Within HSE06 on r²SCAN+rVV10 geometries, polar orthorhombic (Pca21) Hf0.5Zr0.5O2 with Zn on 3.12% of the cation sites and compensating vacancies on 1.56% of the O sites (clamped to the polar phase's (111) plane at +2% biaxial strain, in its own lowest orientation, one quasi-random Zr16Hf15ZnO63 cell) (remark: not checked against measurements) is found to have a ΔE_HOMO relative to the polar Pca2_1 film, aligned at the anions of 0.00 eV and a CBM relative to the polar Pca21 film's CBM, anion-aligned of 0.00 eV.
The etch step *RuO2 + *F → RuO2F(g) (the Ru is an adatom, and takes F from the terrace) on Ru(10-10) with a terrace F density of 1.1 per nm² (0.92 nm² cell) was studied in r²SCAN+rVV10 (remark: not checked against measurements; r2SCAN+rVV10's magnetism here may be an artefact), where its ΔE_rxn (to adsorbed products) equals 0.56 eV.
Within ωB97M-V/SMD//B3LYP-D4, TS1 (SiF3-N(CH3)SiH3 + H3PO4, Si–N cleavage, SiCN cluster model, aq.) (3 further explicit waters, etchant at 1 mol/L, associative path; at this point: Si-O forms) is found to have a Wiberg bond index (WBI) for the Si-N bond to the departing group of 0.83, a partial charge on the central Si from IAO population analysis of 2.01 e, an IAO atomic charge on the departing N atom of -1.04 e and a Si-O Wiberg bond order (forming bond) of 0.18.
The band of the up-and-down vibration of H bonded to three Rh (mixed with the in-plane vibration of H bonded to three Rh; one mode per cell) at the reacting site after the step SiH2Cl* → SiH2* + Cl* (earlier: SiH2Cl2 dissociates at its bond to Cl) on adsorbate-free Rh(111) (1.0 nm² cell) was studied in r²SCAN+rVV10 (remark: not checked against measurements; the product may have lower forms), where its IIR per cell (E ⊥ surface) equals 0.0 km/mol.
Within B2GP-PLYP-D3(BJ)//ωB97X-D3(BJ), the gas-phase dissociative ionization e⁻ + Cu(Me-amd)2 → Cu(Me-amd)⁺ + Me-amd + 2 e⁻ (Me-amd: N,N'-dimethylacetamidinato) (remark: not checked against measurements) is found to have a thermodynamic threshold (T = 0 K) of 9.37 eV.
Within HSE06 ΔSCF on r²SCAN geometries, an In atom (neighbours O at 2.10, 2.10, 2.12, 2.23 and 2.24 Å; nearest metal Zn at 2.98 Å; 2.97 Å from the defect) at an O vacancy (charge +2; the missing O was bonded to 2 In and 2 Zn; nearest metals Zn at 2.2 Å, Zn at 2.7 Å, In at 2.8 Å, In at 3.0 Å and Zn at 3.1 Å) in amorphous indium-zinc oxide (1:2 In:Zn) (remark: not checked against measurements; a learned potential made the glass; without the cell's charged background, about 0.2 eV higher per unit of positive charge) is found to have an In 3d chemical shift in binding energy, referenced to the average of all In sites in the defect-free film of 0.16 eV.
Within DLPNO-CCSD(T)/CBS//B3LYP-D4 plus ωB97M-V/SMD solvation, the process HF + Al(OH)2(PH2)(H2O) → PH3 + AlF(OH)2(H2O) in the aqueous phase (undissociated molecules at 1 mol/L in pure water, no explicit solvent) (remark: checked against only a few measurements; the continuum hydrates HF too weakly) is found to have a reaction free energy at 25 °C of -150.6 kJ mol⁻¹.
Within r²SCAN+rVV10, a supported Re_6 cluster on bare ZrN(100) (unreacted with the surface) (remark: this method missed its lab check; the program warned about an electronic state; the flat form isn't level) is found to have a ΔE(upright or heaped − flat-lying) of -0.76 eV.
Within harmonic transition-state theory on r²SCAN+rVV10//rev-vdW-DF2, the splitting of Mo(acac)2 adsorbed on Mo(111) into surface-bound Mo(CH3C(O)CHC(CH2)O)(acac) and one H adatom (acac: acetylacetonate) (remark: the same calculation in rev-vdW-DF2 missed its lab check on barriers) is found to have a log10 of the forward rate coefficient in s⁻¹ at 200 °C of 6.3, a log10 of the forward rate coefficient in s⁻¹ at 300 °C of 7.5, a log10 of the forward rate coefficient in s⁻¹ at 400 °C of 8.4 and a log10 of the reverse rate constant in s⁻¹ at 300 °C, per site at unit coverages of 2.8.
a substrate-free Hf0.5Zr0.5O2 film 3 cation layers thick, cut parallel to the (101) plane of the tetragonal P42/nmc crystal (indexed on a 3.6 × 3.6 × 5.2 Å cell, Hf and Zr in alternate planes, in-plane lattice relaxed, with areas as cut, bare) was studied in r²SCAN+rVV10 (remark: the same calculation in HSE06 missed its lab check; the k-mesh can miss a band edge), where its bulk-based ionization potential (IP) of the surface with higher E_vac equals 7.60 eV and its IP (bulk VBM, lower-vacuum-level side) equals 7.58 eV.
the reaction CH2CCHCHCHCHCC* → CCHCHCHCHCC* + CH2* on Al/Cu-terminated θ-CuAl2(101) was studied in rev-vdW-DF2 (remark: not checked against measurements), where its energy of reaction with all species adsorbed separately equals 0.67 eV.
The Ge_Zr-Ta_Zr complex in baddeleyite (zirconium dioxide) (charge 0, spin 1/2, about C1 symmetry, nucleus: Zr with 7 O at 2.05 to 2.28 Å, 3.65 Å from the atom with the most spin) was studied in DFT-HSE06 (remark: this charge is never the stable one), where its ∫(ρ↑ − ρ↓) dV over the atom's Voronoi cell equals 0.011 electrons, its atomic s spin population ρs (PAW sphere) equals 0.002 electrons, its Np↑ − Np↓ in the atom's PAW sphere equals 0.001 electrons and its atomic d spin population ρd (PAW sphere) equals 0.009 electrons.
Within DFT-PBEsol, wurtzite-structure GaN containing 12.5 at.% strontium and 12.5 at.% zirconium relative to total cations (stress-free, one quasi-random Ga36Sr6Zr6N48 cell, uniform polarization reversal through the layered hexagonal structure) (remark: not checked against measurements) is found to have a ferroelectric switching barrier of 300.1 meV per formula unit, a ΔE(reversed − initial), same dopant site occupancy of -4.1 meV per formula unit and a spontaneous polarization Ps (half the switched charge along c) of 117.7 μC/cm².
The ligand transfer Cl* + H(Me2amd) → Me2amd* + HCl (Me2amd = N,N'-dimethylacetamidinate), which hands Me2amd to a top Hf atom (originally bonded to 4 O and 3 Cl) on chlorinated monoclinic HfO2(-111), with 9.2 Cl per nm² (1.31 nm² cell) was studied in ωB97M-V//r²SCAN+rVV10 (remark: r2SCAN+rVV10 missed its lab check on barriers; a lower path may exist; a surface atom is also pulled from its site; includes a rearrangement after desorption; includes the strain of a crowded layer; the saddle may be that of another motion), where its overall energy barrier, desorption included (largest energy rise from any state to any later state) equals 2.45 eV.
Fe_Li in ferroelectric LN (R3c) was studied in DFT-HSE06 (remark: this charge state isn't settled), where its Fe–O nearest-neighbour bond length for charge -3 equals 2.04 Å and its Δr(Fe) from the lattice site, q = -3 equals 0.13 Å.
The band of the antisymmetric C-H stretch of CH3 bonded to N (the higher in wavenumber of 2 such; 2 modes per cell) at the reacting site after the step SiMe3(NMe2) → SiMe3* + NMe2* on bare β-Ga2O3(010) (1.4 nm² cell) was studied in r²SCAN+rVV10 (remark: not checked against measurements; the product may have lower forms), where its IIR per cell (E ⊥ surface) equals 4.9 km/mol.